Sr4Ge2O (P21/m) | DFT-r2SCAN | density: 3.99 g/cm^3 | E_hull (compound itself excluded from the hull): 147 meV atom⁻¹ | cohesive energy of the solid: 3.74 eV per atom | total density of states (TDOS) at EF: 0.11 per eV per atom
La₆Sn₃O₂ (I4/mmm) | DFT-r2SCAN | density: 6.30 g/cm^3 | E_hull (compound itself excluded from the hull): 28 meV atom⁻¹ | cohesive energy of the solid: 5.25 eV per atom | total density of states (TDOS) at EF: 0.49 per eV per atom
RbYO₂ (R3̄m) | r2SCAN+rVV10 | density: 5.08 g/cm^3 | E_hull (compound itself excluded from the hull): -133 meV atom⁻¹ | cohesive energy of the solid: 5.74 eV per atom
Ca3As2 (R-3c) | DFT-r2SCAN | density: 2.89 g/cm^3 | E_hull (compound itself excluded from the hull): 45 meV atom⁻¹ | cohesive energy of the solid: 3.73 eV per atom; vs expt.: Ca3As2 (phase not stated): density 3.031 g/cm³ (298 K)
CdGaAsS (R3m) | r2SCAN+rVV10 | density: 5.08 g/cm^3 | E_hull (compound itself excluded from the hull): 11 meV atom⁻¹ | cohesive energy of the solid: 3.22 eV per atom
PtAg₅ (C2/m) | DFT-r2SCAN | density: 12.08 g/cm^3 | E_hull (compound itself excluded from the hull): 11 meV atom⁻¹ | cohesive energy of the solid: 3.36 eV per atom | total density of states (TDOS) at EF: 0.29 per eV per atom
Cu₄O₃ (I4₁/amd) | DFT-PBEsol | density: 6.12 g/cm^3 | E_hull (compound itself excluded from the hull): 24 meV atom⁻¹ | total density of states (TDOS) at EF: 0.17 per eV per atom; vs expt.: density 6.04 g/cm³ (paramelaconite, tetragonal)
Ti₆ON₂ (P3̄1m) | DFT-r2SCAN | density: 4.99 g/cm^3 | E_hull (compound itself excluded from the hull): 15 meV atom⁻¹ | cohesive energy of the solid: 6.12 eV per atom | total density of states (TDOS) at EF: 0.67 per eV per atom